First-principles data

Pb3O4 (P42/mbc, no. 135), antimony substituting for lead (6-fold site), 1 in 12 / r2SCAN / unit-cell parameter a: 8.887 Å / unit-cell edge length c: 6.651 Å / avg. dopant–NN distance (6 neighbors): 2.009 Å / per-atom volume change ΔV/V_0: -0.039 %